Simulation summary

formula, space group, case, method, remark, surface energy σ [J/m²]
SnGe4Se2Te3, Cm, "(010) surface, 6.2 Å film", rSCAN, doubtful: it includes the strain energy of another functional's geometry, 0.3